Calculated properties

Calculations on H3B7O9 (space group R3) with PBE yield a volume of 27.6 Å³/atom.